{"formula": "Si3H", "case": "sheet, -1% biaxial strain in its plane", "xc": "HSE06 hybrid DFT", "calculated lowest direct band-gap energy E_dir [eV]": 2.395}
{"formula": "Bi₂Sb₄Se₆Te₃", "case": "atomically thin sheet, under an in-plane biaxial strain of -1.2%", "xc": "HSE06@PBE", "calculated lowest direct band-gap energy E_dir [eV]": 1.557}
{"formula": "SiBr4", "sg": "P21/c", "case": "-1.5% uniaxial strain along [001]", "xc": "rev-vdW-DF2", "calculated lowest direct band-gap energy E_dir [eV]": 3.857}
{"formula": "AlGaAs₂", "sg": "P4̄m2", "case": "(001) in-plane biaxial strain of +1.6%", "xc": "DFT-LDA", "calculated lowest direct band-gap energy E_dir [eV]": 0.697}
{"formula": "rutile NiF₂", "xc": "DFT (PBEsol)", "remark": "doubtful", "calculated lowest direct band-gap energy E_dir [eV]": 1.142, "measured": "band gap = 9.0 eV"}
{"formula": "Al₂Te₃", "sg": "R3̄c", "xc": "DFT (PBEsol)", "remark": "doubtful: the gap is so narrow that the bands may be crossed or inverted", "calculated lowest direct band-gap energy E_dir [eV]": 0.313, "measured": "Al2Te3 (hexagonal, P63mc): band gap = 2.2 eV"}
{"formula": "HfZrO₄", "sg": "I4₁/a", "xc": "HSE06@PBE", "calculated lowest direct band-gap energy E_dir [eV]": 6.328}
{"formula": "Pb4Zr2Sb2O13", "sg": "Imm2", "case": "at 6 GPa", "xc": "GLLB-SC", "calculated lowest direct band-gap energy E_dir [eV]": 3.925}